formula  space group  system  theory  remark  result
Ca2Rh3Pt  R-3m  at 2.5 GPa  r2SCAN-L  -  V/N 18 Å^3/atom
C2H5Cl  P21/c, monoclinic  2 GPa  rVV10  without LO-TO splitting  highest phonon wavenumber at q = 0 (without LO–TO splitting) 3106 cm-1
Sr2Pt4AgP3  P-4m2, tetragonal  -  PBEsol  -  V/N 18 Å^3/atom
Pt6In2SnSb  P-6m2, hexagonal  -  PBEsol  -  average DOS within approximately ±0.2 eV of the Fermi level 0.451 states/eV per atom
Y4Rh2Co2BC  I4/mmm, tetragonal  uniaxial ε_[001] = -1.5%, ε⊥ = 0  SevenNet-l3i5 (machine-learned potential)  -  strain energy per atom 4.903 meV per atom; uniaxial stress (tension positive) -5.848 GPa
Mg5CoS6  C2/m  -  PBEsol  -  ΔHf -1.2 eV per atom
Rb2CrCl2Br2  I4/mmm, tetragonal  spins antiparallel between neighbouring (001) planes  HSE06  -  magnetic moment 0.0 Bohr magnetons per atom
WNI  -  ultrathin sheet  PBEsol+U  -  calculated Eg 0.0 eV
CrAlF6  Fm-3m  -  SCAN  -  largest on-site spin moment 2.814 μ_B
HfPd2NiGe2  P-4m2  -  PBEsol  -  average DOS within approximately ±0.2 eV of the Fermi level 0.629 states/eV per atom
Mn6Fe3Co2Ni  Cm, monoclinic  (001) biaxial strain, ε = +1%  r2SCAN  -  V/N 10 Å^3/atom
V5Co  Cmmm, orthorhombic  +1.5% (001) biaxial strain, out-of-plane dimension fixed  r2SCAN  -  ⟨dNN⟩ 2.546 Å; shortest bond length from Co to its first coordination sphere 2.533 Å; maximum distance from Co to its first-shell neighbors 2.560 Å